DFT results

## MgCrVO4 in Imma, No. 74
r²SCAN+U results
shear modulus μ: 73 GPa
Young's modulus: 192 GPa

## Pd2B in Pnnm
phonons alone in r²SCAN, at 300 K results
electron λ_mfp(300 K): 11.7 nm
resistivity due to electron-phonon scattering at 300 K: 11.20 μΩ·cm

## MnCo2Al4 in R-3m, No. 166
r²SCAN, from the optical spectrum results
plasma frequency of the conduction electrons: 4.11 eV

## Cs2CrO4 in Pnma
r²SCAN results
high-frequency dielectric constant ε∞ (r2SCAN): 2.81

## Ba2PdSn6 in Amm2, No. 38
r²SCAN results
crystallographic density Dx: 6.48 g/cm^3
energy relative to the most stable decomposition products: 101 meV per atom
cohesive energy (E_coh): 3.59 eV/atom
Fermi-level density of states: 0.44 per eV per atom

## CuGa2AsSe2 in I-4m2, No. 119
r²SCAN results
atomic volume: 22.1 Å3/atom

## Ca3NiMnO6 in R-3c, No. 167, (10-11) slab
r²SCAN results
specific surface energy: 1.35 J/m²

## HfTaRe2 in Fm-3m
r²SCAN results
total magnetic moment per atom: 0.00 Bohr magnetons per atom

## LiMgFeO3 in Imm2
r²SCAN+U results
crystallographic density Dx: 4.13 g/cm^3
energy relative to the most stable decomposition products: 8 meV per atom

## Ga2V3O8 in C2/c, No. 15
r²SCAN+U results
shear modulus μ: 71 GPa
Young's modulus: 186 GPa

## Ba2NiGa in R3m, No. 160
PBEsol results
total magnetic moment per atom: 0.00 Bohr magnetons per atom

## GeSCl2 in Pnna
r²SCAN results
crystallographic density Dx: 2.36 g/cm^3
energy relative to the most stable decomposition products: 7 meV per atom
cohesive energy (E_coh): 3.19 eV/atom

## KBiO3 in I4/mcm, No. 140
r²SCAN, with independent particles results
248 nm k value of the film: 1.01
Re(ñ) of the film at 248 nm: 2.17

## ordered Sr0.8Ca0.2Te in I4/m, No. 87
r²SCAN+rVV10 results
crystallographic density Dx: 4.74 g/cm^3
energy relative to the most stable decomposition products: 8 meV per atom
cohesive energy (E_coh): 4.26 eV/atom

## TiNbAlC in P-3m1, No. 164, (10-10) slab
r²SCAN results
workfunction: 4.10 eV

## Fe2AlO2(BO3) in Pbam, No. 55
r²SCAN+U results
shear modulus μ: 66 GPa
Young's modulus: 176 GPa

## TiAl2 in I41/amd
r²SCAN results
ΔEf: -0.47 eV/atom

## MgTeO4 in P21/c
HSE06 results
theoretical energy gap: 3.35 eV

## NaCa3MgFeSi4O14 in P1
r²SCAN results
shear modulus μ: 35 GPa
Young's modulus: 92 GPa

## Cu2ZnSiSeS3 in Cm, No. 8
Boltzmann equation in r²SCAN results
Wigner coherence term as a fraction of the total lattice thermal conductivity at 300 K (r2SCAN, Boltzmann transport): 1.69 %
r2SCAN Boltzmann-transport lattice thermal conductivity anisotropy (highest/lowest direction) at 300 K: 1.13
r2SCAN BTE phonon thermal conductivity κph in the direction of poorest heat conduction at 300 K: 6.51 W m⁻¹ K⁻¹
r2SCAN Boltzmann-equation mean phonon linewidth relative to frequency at 300 K: 2.47 %
avg. lattice thermal conductivity (LTC) at 300 K with the r2SCAN meta-GGA: 6.8 W m⁻¹ K⁻¹

## Mg2ZnS3 in Cmc21, No. 36, temperature: 300
r²SCAN results
r2SCAN-BTE phonon thermal conductivity at 300 K, maximised over all directions: 15.88 W m⁻¹ K⁻¹
lattice contribution to the thermal conductivity at 300 K (directional average, single isotope per element, r2SCAN + BTE): 14.82 W m⁻¹ K⁻¹
r2SCAN BTE 4ph share of heat-carrying phonon scattering at T = 300 K: 9.0 %
thermal-conductivity-weighted median phonon mean free path at 300 K from r2SCAN BTE calculations: 104.9 nm
aa component of the lattice thermal conductivity tensor at 300 K (BTE with r2SCAN force constants): 13.11 W m⁻¹ K⁻¹
κph(300 K) parallel to b from the Peierls–Boltzmann equation at the r²SCAN level: 13.69 W m⁻¹ K⁻¹

## Nd2Fe15Co2 in R-3m
r²SCAN results
remark: 4f moments left out
largest atomic magnetic moment: 2.86 Bohr magnetons
spontaneous magnetization: 1.84 T
Fermi-level spin polarization magnitude: 53 %
lowest energy among non-FM spin configurations, referenced to FM: 141 meV per magnetic atom

## stannite-type CuZn2GaSe4
r²SCAN+rVV10 results
atomic volume: 22.0 Å3/atom

## Ni3Ge2 in R-3m, No. 166
r²SCAN results
bulk modulus B: 163 GPa